DFT results

formula	space group	system	method	VBM depth below vacuum [eV]
scheelite-type BaMoO4	I41/a	(001) surface, 9.5 Å film	PBEsol	7.0